DFT results

Within HSE06, monoclinic Ag$_2$GaS$_4$Sc [C2] (ordered C2 structure) is found to have a calculated band-gap energy of 2.69 eV.
monoclinic Cd$_3$S$_2$Te$_4$Zn$_3$ [Pm] was studied in PBE0, where its calculated band-gap energy equals 1.82 eV.
orthorhombic CdMg$_2$Te$_4$Zn [Pmm2] was studied in r²SCAN, where its calculated band-gap energy equals 2.02 eV.
orthorhombic Ba$_2$O$_3$Zn [Immm] (uniaxially strained by +2% along [100], zero transverse strain) was studied in HSE06, where its calculated band-gap energy equals 2.16 eV.